Calculated properties

r2SCAN meta-GGA gives YRhIn5 (space group P4/mmm) a total magnetic moment per atom of 0.00 μ_B/atom.